With r²SCAN+D3(BJ), we obtain for ordered WS₀.₅Se₁.₅ in P3m1 (uniaxial strain ε = +0.75% along [1-100]) an atomic volume of 19.9 Å³/atom.
Calculations on CoCu₅Sn₆ in P-3m1 (uniaxial strain ε = +2% along [1-100]) with r²SCAN+rVV10 yield a mean density of states in a window of roughly ±0.4 eV centred on E_F of 0.429 states/eV per atom.
Calculations on Rb₅LiSe₃ in P-62m (at a pressure of 2 GPa) with LDA yield an atomic volume of 31.3 Å³/atom.
Calculations on LiBeBi in P6₃/mmc with HSE06@PBE yield a calculated E_g of 1.29 eV.
With PBEsol, we obtain for CuIn₂ in Cmmm a unit-cell edge length a of 4.282 angstrom, a length of lattice vector b of 13.13 angstrom, a c of 4.198 angstrom, a ρ of 8.249 g/cm³ and a ⟨d_NN⟩ of 2.789 angstrom.
Calculations on anti-Ruddlesden-Popper Sr4Sb2O in I4/mmm with MACE-MPA-0 (machine-learned potential) yield an atomic volume of 31.0 Å³/atom.
Calculations on ordered Zr₀.₂₅Ti₀.₇₅O₂ in P2/m with r²SCAN (remark: without LO-TO splitting) yield a top zone-centre optical mode of 805 cm-1.
With PBE, we obtain for chromium niobate in Cmmm a mean density of states in a window of roughly ±0.2 eV centred on E_F of 0.177 states/eV per atom, a spin polarisation in the vicinity of the Fermi level of 88.20 % and a largest atomic spin magnetic moment of 2.283 μB.
With PBE0, we obtain for tetragonal perovskite BTO (biaxially strained by +1% in the (100) plane, cell otherwise fixed) a calculated E_g of 4.05 eV. Measurements on unstrained BaTiO3 (perovskite, P4mm) find a band gap of 3.22 eV.
With PBEsol, we obtain for barium in I4/mmm a mean density of states in a window of roughly ±0.4 eV centred on E_F of 1.399 states/eV per atom, a G_Hill of 6.39 GPa, an E_Hill of 15.63 GPa, an E − E_bcc of -4.70 meV per atom and a Voigt-Reuss-Hill Poisson ratio ν_VRH of 0.224. Experiment gives Ba (A2, Im-3m) a Poisson's ratio of 0.28 (298 K). Experiment gives Ba (Im-3m) a shear modulus of 5 GPa. Experiment gives Ba (bcc, Im-3m) a Young's modulus of 13 GPa.
Calculations on ScHf2NbO8 in Cmm2 with PBE (remark: doubtful) yield a m_e* of 1.04 m₀.
Calculations on Ge₂CO₆ in C2 (with the lattice vectors of Si₂CO₆) with PBE0@PBE yield a calculated lowest direct bandgap of 6.386 eV.